Task: estimate the optB88-vdW result for Cu3Rh2 (space group R-3m) (in the Au2Cu3 lattice).
Answer: net magnetization 0.4 Bohr magnetons per atom

Task: estimate the PBEsol result for ZnSr4 (space group Pm-3m) (in the Sr4Ag lattice) (remark: doubtful).
Answer: D(E) averaged from about 0.2 eV below to about 0.2 eV above E_F 1.563 states/eV per atom

Task: estimate the DD-RSH-CAM result for Ti2HfSiC4 (space group P3m1).
Answer: calculated bandgap energy 1.3 eV

Task: estimate the HSEsol+SOC result for ZnFr2F4 (space group I4/mmm).
Answer: calculated smallest valence-to-conduction band gap at the same k-point 6.499 eV, m_h* (harmonic average over directions) 1.783 m₀, Voigt–Reuss–Hill shear modulus 14.43 GPa, VRH Young's modulus 37.43 GPa, elastic stiffness constant C11 59.52 GPa and elastic stiffness constant C12 28.40 GPa

Task: estimate the r2SCAN+D3(BJ)-ATM result for CuAg7 (space group Fmmm).
Answer: volume per atom 16 Å3/atom

Q: What does SevenNet-0 (machine-learned potential) give for VTaNb (space group Imma)?
A: The transverse elastic wave velocity in the polycrystal is 1.747 km/s and the θ_D from the mean sound velocity is 229.0 K.

Q: What does HSE06 give for Ag2CsCl3 (space group Immm) (remark: without LO-TO splitting)?
A: The top zone-centre optical mode is 208 1/cm.

Task: estimate the r2SCAN result for RuTeSe (space group Pmn21).
Answer: lowest ω_opt(Γ) (< 0 if imaginary) 112.8 1/cm, isotropic average of the lattice thermal conductivity tensor at 300 K 20.84 W/(m K) and average lattice thermal conductivity of the isotopically pure crystal at 300 K 23.83 W/(m K)

Q: What does MACE-MPA-0 (machine-learned potential) give for CdSr2BaTe4 (space group P2/m) (remark: without LO-TO splitting)?
A: The top zone-centre optical mode is 140 1/cm.

Q: What does HSE06 give for CaHN (space group Ama2)?
A: The volume per atom is 11 Å3/atom.

Q: What does PBEsol give for BaCaZn2Si2 (space group P-3m1)?
A: The elastic stiffness constant C33 is 57.37 GPa, the elastic stiffness constant C44 is 40.12 GPa, the Poisson's ratio (Voigt–Reuss–Hill average) is 0.211, the polycrystalline longitudinal sound velocity is 4.873 km/s, the transverse elastic wave velocity in the polycrystal is 2.950 km/s and the θ_D from the mean sound velocity is 341.8 K.

Task: estimate the r2SCAN result for BiSr2I (space group R-3m).
Answer: m_h* (harmonic average over directions) 0.456 m₀, Voigt–Reuss–Hill shear modulus 13.60 GPa, VRH Young's modulus 33.96 GPa, elastic stiffness constant C11 45.46 GPa and elastic stiffness constant C12 14.55 GPa

Q: What does HSE06 give for Sr2PdAl (space group R3m)?
A: The calculated bandgap energy is 0.0 eV.

Q: What does r2SCAN give for ordered CdSnAs0.5Sb1.5 (space group C2) (+3% axial strain in the [100] direction)?
A: The lowest ω_opt(Γ) (< 0 if imaginary) is 38.14 1/cm.

Q: What does LDA give for TaWIr10 (space group C2/m)?
A: The D(E) averaged from about 0.4 eV below to about 0.4 eV above E_F is 0.650 states/eV per atom.

Q: What does HSE06 give for CdBaS2 (space group R-3m)?
A: The density is 3.342 g/cc, the mean nearest-neighbour (NN) spacing is 2.531 angstrom, the unit-cell parameter a is 4.862 angstrom and the Cd-site bond length averaged over the 2 nearest neighbours is 2.314 angstrom.

Task: estimate the HSE06 result for cubic ZrMgF6.
Answer: calculated bandgap energy 9.2 eV

Task: estimate the rev-vdW-DF2 result for Cd4SSe3 (space group R-3m) (remark: doubtful).
Answer: D(E) averaged from about 0.2 eV below to about 0.2 eV above E_F 0.250 states/eV per atom

Q: What does HSEsol give for CdRb4P2 (space group R-3m) (remark: without LO-TO splitting)?
A: The top zone-centre optical mode is 351 1/cm.

Q: What does PBEsol give for ZrBaSb2O8 (space group P-3m1)?
A: The lowest ω_opt(Γ) (< 0 if imaginary) is -74.58 1/cm, the relative permittivity ε_r (electronic contribution, averaged over directions) is 3.694, the directionally averaged long-wavelength refractive index is 1.922 and the double refraction (n_e − n_o) is -0.044.

Q: What does MS0 give for In2B2N2SbAs (space group Cm)?
A: The D(E) averaged from about 0.2 eV below to about 0.2 eV above E_F is 0.087 states/eV per atom.

Task: estimate the PBEsol result for V6N (space group P-31m).
Answer: ΔE_f -0.3 eV per atom

Task: estimate the LDA result for Rh2BaP2 (space group I4/mmm).
Answer: D(E) averaged from about 0.2 eV below to about 0.2 eV above E_F 0.622 states/eV per atom

Q: What does HSE06 give for AgZr2Hf (space group P4/mmm)?
A: The calculated bandgap energy is 0.0 eV.

Q: What does PBEsol give for B2PSb (space group R3m) (+0.5% axial strain in the [0001] direction)?
A: The volume per atom is 15 Å3/atom.

Q: What does PBEsol give for Zn2CuPd (space group P4/mmm)?
A: The D(E) averaged from about 0.2 eV below to about 0.2 eV above E_F is 0.319 states/eV per atom, the ⟨v_F⟩ is 8.649 10⁵ m/s, the Voigt–Reuss–Hill shear modulus is 31.94 GPa, the VRH Young's modulus is 89.46 GPa, the elastic stiffness constant C11 is 152.9 GPa and the elastic stiffness constant C12 is 149.1 GPa.

Task: estimate the r2SCAN result for Zn2PdNiAs2 (space group P-4m2).
Answer: volume per atom 16 Å3/atom

Q: What does PBEsol give for V2CGa MAX phase?
A: The D(E) averaged from about 0.2 eV below to about 0.2 eV above E_F is 0.559 states/eV per atom.

Q: What does SevenNet-0 (machine-learned potential) give for Al5AgTa2 (space group P4/mmm)?
A: The ΔE_f is -0.1 eV per atom.

Task: estimate the HSE06 result for ZnLiRbS2 (space group I-4m2).
Answer: calculated smallest valence-to-conduction band gap at the same k-point 3.733 eV

Q: What does r2SCAN give for Fe4AlGaB4 (space group C2/m)?
A: The density is 6.637 g/cc, the mean nearest-neighbour (NN) spacing is 1.997 angstrom, the unit-cell parameter a is 5.797 angstrom, the lattice constant c is 5.653 angstrom, the lattice parameter β (conventional cell) is 104.9 deg and the mean nearest-neighbour (NN) distance of aluminum for a coordination number of 2 is 2.245 angstrom.

Q: What does rVV10 give for Pt2VS6 (space group C2/m)?
A: The ΔE_f is -0.6 eV per atom.